Calculated properties

* ZnInGaO4 (R3m), vanadium replacing In, ordered configuration, +1 charge state, spin moment 1 μ_B: PBEsol (remark: sensitive to a small gap between the defect's levels) on-site force constant of V (softest direction) 12.6 eV/Å², on-site force constant of V (intermediate direction) 16.4 eV/Å², on-site force constant of V (stiffest direction) 18.6 eV/Å²